formula & space group & system & experiment & method & remark & CBM depth below vacuum [eV] \\
\hline
2H-SSeW & - & two-dimensional structure, 2 layers & - & r²SCAN & doubtful & 3.44 \\
matlockite-type SrFBr & P4/nmm & (100) surface, 6.3 Å film & - & PBE & - & 1.86 \\
copper indium telluride & P-4m2 & two-dimensional structure, 3 layers & - & PBEsol+D3(BJ) & - & 3.95 \\
rutile hafnium oxide(0 0 1) & - & 9.7 Å film & HfO2 (phase not stated): electron affinity = 2.7 eV & HSE06@PBE & - & 1.77 \\
CuPt-ordered AsGa2P(11-20) & R3m & 3.9 Å film & - & WC & - & 3.75 \\
monoclinic InGaO3 & C2/m & (001) surface, 11.8 Å film & - & RPBE & - & 5.64 \\
Ge2S5Sc2 & P-3m1 & two-dimensional structure, 1 layer & - & PBE & - & 4.96 \\
A-type yttrium oxide(0001) & P-3m1 & 11.8 Å film & Y2O3 (Ia-3): electron affinity = 1.84 eV & LDA & - & 2.48 \\
AlInPSb(11-20) & R3m & 6.4 Å film & - & r²SCAN & - & 4.64 \\
CaSb2Zn2(10-11) & P-3m1 & 10.4 Å film & - & r²SCAN & - & 3.50 \\
WZ gallium arsenide(10-10) & - & 3.5 Å film & GaAs (F-43m): electron affinity = 4.07 eV (p-type) & HSE06@PBE & - & 3.42 \\
GeMoO6Sr(11-20) & P312 & 5.2 Å film & - & PBE & - & 4.95 \\
cadmium telluride(1 1 0) & - & 7.0 Å film & CdTe (zinc blende, F-43m): electron affinity = 4.28 eV (300 K) & PBE & - & 3.81 \\
palladium thiophosphate & P-3m1 & two-dimensional structure, 2 layers & - & HSE06@PBE & - & 4.47 \\
lanthanum copper oxyselenide(1 0 0) & P4/nmm & 4.0 Å film & - & PBEsol & - & 2.89 \\
SnGeSe2 & Pmc21 & sheet, 3 layers & - & PBE & doubtful & 4.35 \\
GeN4Si2(0 1 0) & P21/m & 4.5 Å film & - & LDA & - & 5.56 \\
BiSbSe3 & R3m & two-dimensional structure, 2 layers & - & r2SCAN+D3(BJ) & doubtful & 4.89 \\
NiBr2 & R-3m & sheet, 2 layers & - & r2SCAN+rVV10 & - & 4.86 \\
GeSb2Se4 & - & neutral selenium-site vacancy (V_Se) (site 2 of 4) in a sheet, 28-atom cell & - & rev-vdW-DF2 & doubtful & 4.80 \\
GaInS3(1 1 0) & C2/m & 11.0 Å film & - & LDA & - & 5.49 \\
phenacite-type germanium nitride(0001) & - & 7.8 Å film & - & HSE06@PBE & - & 5.03 \\
lanthanum yttrium sulfide(11-20) & P3m1 & 9.0 Å film & - & SCAN & - & 2.50 \\
Ga2AlP2As & P3m1 & (11-20) surface, 3.9 Å film & - & PBE+D3 & - & 3.59 \\